We ran HSE06 on r²SCAN geometries on a Zn atom (bonded to 4 O; 2.79 Å from the defect) at interstitial H (charge -1; as a hydroxyl; nearest metals Zn at 2.6 Å, In at 2.7 Å, Ga at 2.7 Å, Zn at 2.8 Å and Ga at 2.9 Å) in reduced-density amorphous InGaZnO4 (ρ = 4.75 g cm⁻³) (remark: such values missed their lab check; a learned potential made the glass; metals trap two of the electrons, and in HSE06 such forms are almost never as stable as charge +1; includes a lasting rearrangement of the glass) and found that its nuclear quadrupole coupling constant C_Q of ⁶⁷Zn is -11.2 MHz.